Calculated properties

| compound | space group | method | result |
|---|---|---|---|
| Y2RuIr3P4 | P-4m2 | r2SCAN | mean Bader atomic volume of yttrium 14.2 Å³; mean Bader atomic volume of ruthenium 16.9 Å³; mean Bader atomic volume of iridium 19.1 Å³; mean Bader atomic volume of phosphorus 14.3 Å³ |
| Hf3NbC2N2 | R-3m | r2SCAN | elastic stiffness C11 519 GPa; elastic stiffness C12 132 GPa; elastic stiffness C13 164 GPa; elastic stiffness C33 493 GPa; elastic stiffness C44 207 GPa; elastic stiffness C14 -28.5 GPa |